DFT results

Compound; Space group; Theory; Result
calcium dodecahydro-closo-dodecaborate; C2/c, #15; DFT-r2SCAN; "average Bader charge of Ca 1.62 e; average Bader charge of B 0.50 e; average Bader charge of H -0.64 e"
AuGa; Cmcm, #63; DFT-r2SCAN; "average Bader charge of Au -0.65 e; average Bader charge of Ga 0.65 e"
PbFeBrCl4; P-1; r²SCAN+U+rVV10; "average Bader charge of Pb 1.30 e; average Bader charge of Fe 1.62 e; average Bader charge of Br -0.53 e; average Bader charge of Cl -0.60 e"
RbNiPdF6; C2, #5; r²SCAN+U; "average Bader charge of Rb 0.94 e; average Bader charge of Ni 1.49 e; average Bader charge of Pd 1.60 e; average Bader charge of F -0.67 e"